Calculated properties

When a free-standing (-111) slab of monoclinic (P21/c) HfO2 with 6 cation layers (with 2 H2O taken up on each face, doped with 2 N for O and 1 O vacancy per 44 Å² cell, dopants in the second cation layer) is calculated with one-shot HSE06 on r2SCAN+rVV10 orbitals and geometries (remark: not checked against measurements; sensitive to the arrangement of H; the k-mesh can miss a band edge), the IE (dopant-side face) is 7.05 eV, the IP (far surface) is 6.73 eV, the electron affinity Eea of the film face nearer the dopant atoms is 2.50 eV, the χ (surface far from the dopants) is 2.18 eV and the computed band-gap energy (counting any surface states) is 4.55 eV.
We ran binary-encounter-Bethe (BEB) theory on G0W0 levels//ωB97X-D3(BJ) on gaseous AuMe(CNMe) (name: methyl(methyl isocyanide)gold) (remark: not checked against measurements) and found that its total electron ionization (EI) cross-section maximum is 17.6 Å² and its position of the maximum in the electron ionisation cross-section is 74 eV.
We ran r2SCAN ΔSCF on a pair made of an Al substitutional on Si and a C self-interstitial (Al_Si–C_i) in 4H-silicon carbide (space group P63mc) (4H polytype, charge +1, on the Si site with 4 C at 1.89 to 1.90 Å and the C site with 4 Si at 1.89 Å, atom: C with 1 C at 1.25 Å, 1 Si at 1.81 Å and 1 Al at 2.04 Å, part of the defect) (remark: such values missed their lab check) and found that its C 1s BE shift due to initial-state effects, relative to the pristine bulk value averaged over C sites is 2.34 eV.
When the reaction Si-H + HCl → Si-Cl + H2 of one molecule with one Si-H bond in amorphous hydrogenated silicon carbonitride (a-SiCN:H) containing 21 at.% hydrogen (Si46N32C26H28 model) (at one 1.49 Å bond picked as typical, with the attacked Si bonded to 1 H, 1 N and 2 C, and the leaving H to 1 Si, at the transition state) is calculated with r2SCAN+rVV10 (remark: the glass is a bond-switching model; other bonds change too), the attacked-Si Bader charge is 2.73 e, the Bader effective charge of the departing H atom is -0.28 e, the net Bader charge on the reacting molecule's Cl is -0.67 e and the Bader charge of the transferred hydrogen is 0.14 e.